Simulation summary

- C vacancy near the SiO₂/4H-SiC interface, with SiO₂ on both polar faces, 3.1 Å inside 4H-SiC from interface 2, where its C face (0001̄) meets SiO₂, site bonded to 4 Si: r²SCAN (remark: one site in one model; the same calculation in HSE06 missed its lab check) Fermi level above the 4H-SiC VBM at which charge states +2 and +1 have equal formation energy 0.87 eV, Fermi level above the 4H-SiC VBM at which charge states -1 and -2 have equal formation energy 2.45 eV
- InP (F-43m) with C on 3.12% of the P sites (6.1×10²⁰ cm⁻³), periodic array of neutral dopants, at the undoped r2SCAN+rVV10 lattice, no spin-orbit coupling: HSE06 on r2SCAN geometries (remark: not checked against measurements) rigid-band EV − EF of the undoped host at the same hole density 0.182 eV, density of states at the Fermi energy for a rigid-band model of the pristine host with equal hole density 5.1e+21 per eV per cm³
- a-SiO₂ with a surface OH coverage of 4.1 per nm², inhibitor layer of (dimethylamino)trimethylsilane (bound by SiMe3(NMe2) + H* → SiC3H9* + C2H7N), 1.45 nm² surface unit cell: r2SCAN+rVV10 (remark: this method missed its lab check on layers' densities and losses; one patch of a glass that a learned potential made; the slab has a lower form) number of molecules per unit area at saturation (until sites run out or further molecules gain over 0.5 eV less than the first) 2.8 molecules per nm²
- a-In–Ga–Zn–O with cation ratio In:Ga:Zn = 4:1:1, O atom (bonded to 2 In and 2 Ga; 3.69 Å from the defect) at an O vacancy (charge +2; the missing O was bonded to 3 In and 1 Zn; nearest metals Zn at 2.1 Å, In at 2.4 Å, In at 2.7 Å, In at 2.8 Å and Ga at 3.2 Å): r²SCAN (remark: not checked against measurements; a learned potential made the glass; includes a lasting rearrangement of the glass; without the cell's charged background, about 0.2 eV higher per unit of positive charge; with the core hole its sign may differ) initial-state ΔBE(O 1s) vs. the O mean in the defect-free film 0.07 eV, O 1s binding energy shift in the initial-state approximation, relative to the same atom without the defect 0.05 eV
- gaseous CHF3, 10 Pa in 100 Pa of N2: unimolecular rate theory on PBE0-D3(BJ) (remark: the same calculation in ωB97M-V missed its lab check on main-group rates) log10 of the summed rate of all one-step unimolecular decomposition pathways in s⁻¹ at 100 °C -28.3, log10 of the summed rate of all one-step unimolecular decomposition pathways in s⁻¹ at 200 °C -19.6, log10 of the summed rate of all one-step unimolecular decomposition pathways in s⁻¹ at 300 °C -13.9, log10 of the summed rate of all one-step unimolecular decomposition pathways in s⁻¹ at 400 °C -10.0, onset temperature of one-step unimolecular decomposition, criterion k_tot = 0.01 s⁻¹ 800 °C
- a 3-atom Ta cluster on monolayer WSe2, lowest form found, unreacted with the surface: rev-vdW-DF2 (remark: the same calculation in r2SCAN+rVV10 missed its lab check) per-atom energy with the bulk metal as zero 3.83 eV, binding energy per atom relative to free atoms (positive = bound) 4.42 eV
- dissociative ionization of gaseous MoSCl into MoS + Cl⁺ + 2 e⁻ by electron impact: PBE0-D3(BJ)//ωB97X-D3(BJ) (remark: not checked against measurements) thermochemical threshold Eth(0 K) 17.35 eV
- the reaction ScBr* → Sc* + Br* on Al/Sc-terminated Al3Sc(111): r2SCAN+rVV10//rev-vdW-DF2 (remark: the same calculation in rev-vdW-DF2 missed its lab check) ETS − EIS, with the adsorbed reactant as initial state 1.15 eV